DFT results

Formula, System, Functional, Remark, Result
β-Si₃N₄(0001) with 6.0 OH/nm² and 6.0 NH/nm², "reaction BuSH → SBu* + H* (by S-H scission, opening one of the surface's Si-N bonds; BuSH = butanethiol), 1.50 nm² cell", ωB97M-V//r²SCAN+rVV10, r2SCAN+rVV10 missed its lab check on barriers; a higher saddle may lie on the way; a lower path may exist; the slab has a lower form, "Ea from the adsorbed state 2.53 eV; transition-state level, with the zero of energy at the separated reactants 1.89 eV"
amorphous SiO2 with 4.1 OH per nm², "etch step (*O)2SiF(OH) + HF(g) → (*O)SiF2(OH) + *OH (HF breaking the Si-O back bond), at a site where one Si atom starts bonded to F at 1.59, O at 1.59, O at 1.61, O at 1.63 Å, 1.45 nm² cell", ωB97M-V//r²SCAN+rVV10, "r2SCAN+rVV10 missed its lab check on barriers; a higher saddle may lie on the way; one patch of a glass that a learned potential made; one site of one small amorphous model; the reference surface relaxed to a lower form; the surface is metastable, as it has a lower form", "intrinsic activation energy (relative to the adsorbed reactant) 1.16 eV; relative energy of the transition state, with the separated reactants as zero 0.44 eV; barrier height for the reverse reaction 0.82 eV"
clean Si₀.₅Ge₀.₅(001)-(2×1) strained to Si (−2.0%), "reaction SiH3CH3(g) → SiH2CH3* + H* (dissociative adsorption) at the two atoms of one dimer (bare Ge and bare Ge), 2.36 nm² cell", HSE06-D3(BJ)//r²SCAN+rVV10, r2SCAN+rVV10 missed its lab check on barriers; one random arrangement of the alloy, "activation barrier from the adsorbed state 0.68 eV; ΔE‡ measured from the infinitely separated reactants 0.04 eV; reverse activation barrier Ea(rev) 1.74 eV; overall activation energy, largest rise from any state to a later one 0.68 eV"
chlorine-passivated Si(100)-2×1 surface with one chlorine atom on each dimer atom, "etch step (*Si)2(*SiCl)SiCl + Br2(g) → (*Si)2SiBrCl + *SiBrCl (Br2 breaking the Si-Si dimer bond), 1.18 nm² cell", HSE06-D3(BJ)//r²SCAN+rVV10, r2SCAN+rVV10 missed its lab check on barriers; a lower path may exist, energy barrier from the adsorbed reactants to the transition state 0.76 eV; transition-state energy minus the sum of the isolated reactant energies 0.50 eV; overall activation energy (maximum energy increase from any state to any subsequent state) 0.76 eV
otherwise H-terminated Ge(110), "reaction SiHCl3(g) → SiHCl2* + Cl* (dissociative adsorption) at two bonded surface atoms (bare Ge and bare Ge), 1.36 nm² cell", HSE06-D3(BJ)//r²SCAN+rVV10, r2SCAN+rVV10 missed its lab check on barriers, "activation barrier from the adsorbed state 0.48 eV; ΔE‡ measured from the infinitely separated reactants -0.05 eV; reverse activation barrier Ea(rev) 1.79 eV; overall activation energy, largest rise from any state to a later one 0.48 eV"
bare (001) face of TiSi₂ in the C54 structure (Strukturbericht notation), "reaction MoCp2H2 → C10H11Mo* + H* (by C-H scission, with further changes of bonds; MoCp2H2 = bis(cyclopentadienyl)dihydridomolybdenum), 1.57 nm² cell", optB88-vdW//r²SCAN+rVV10, r2SCAN+rVV10 missed its lab check on barriers; a higher saddle may lie on the way; the adsorbed molecule has a nearly broken bond; the slab has a lower form, Ea from the adsorbed state 0.42 eV
bare TiN(100) slab, "reaction thiophene → C4H4S* (with its ring open), 1.16 nm² cell", optB88-vdW//r²SCAN+rVV10, r2SCAN+rVV10 missed its lab check on barriers, "Ea from the adsorbed state 0.80 eV; transition-state level, with the zero of energy at the separated reactants -0.26 eV"
"Cl-covered Si(001)-2×1, strained by −1.5% in its plane", "reaction C (second layer) + Si (top layer) → C (top layer) + Si (second layer) (direct exchange between the top two layers; the two bonded atoms swap places directly, with no adatom or vacancy to help), 2.29 nm² cell", HSE06-D3(BJ)//r²SCAN+rVV10, not checked against measurements, activation energy 3.54 eV; activation energy of the reverse reaction starting from an intermediate 2.17 eV
Pt(111) whose terrace holds 0.9 Br atoms per nm², "etch step *Pt + *Br → PtBr(g) (the Pt is an adatom, and takes Br from the terrace), 1.07 nm² cell", r²SCAN+rVV10, not checked against measurements; another form of the site takes a further ligand with no barrier; its electronic state is in doubt; the saddle may be that of another motion, activation energy 0.29 eV; backward barrier from the adsorbed product state 0.60 eV
hydroxylated monoclinic ZrO₂(1̄11) with 4.5 bridging OH nm⁻², "reaction O-H* + MoO2Cl2 → O-MoO2Cl* + HCl, 1.33 nm² cell", HSE06-D3(BJ)//r²SCAN+rVV10, r2SCAN+rVV10 missed its lab check on barriers; a higher saddle may lie on the way; includes a rearrangement of the surface; the saddle covers only part of the step, Ea from the adsorbed state 0.56 eV
α-Al₂O₃(0001) slab with a fluorinated surface holding 15.3 F per nm², "ligand transfer F* + SiCl4 → Cl* + SiFCl3, which hands Cl to a top Al atom (originally bonded to 3 O and 3 F), 1.37 nm² cell", HSE06-D3(BJ)//r²SCAN+rVV10, r2SCAN+rVV10 missed its lab check on barriers; a higher saddle may lie on the way; a surface atom is also pulled from its site, "intrinsic activation energy (relative to the adsorbed reactant) 3.25 eV; relative energy of the transition state, with the separated reactants as zero 2.80 eV; backward barrier from the adsorbed product state 1.04 eV; effective barrier including desorption, defined as the largest rise from any state to a later state 3.25 eV"